Simulation summary

Crystal & Case & Theory & Remark & Result \\
\hline
MoCp(CO)2(NO) adsorbed on Mo(110) precovered with 9.1 CO per nm² & in-plane cell area 1.75 nm² & rev-vdW-DF2 & an adsorbed state may be short-lived & max. C-O bond length (adsorbate) 1.33 angstrom; internal Mo-N bond length of the adsorbate 1.99 angstrom; internal N-O bond length of the adsorbate 1.44 angstrom \\
Al(acac)Cl2 adsorbed on Al-terminated NiAl(100) & acac: acetylacetonate & rev-vdW-DF2 & an adsorbate has partly split & max. C-O bond length (adsorbate) 1.49 angstrom; max. Al-Cl bond length (adsorbate) 2.72 angstrom \\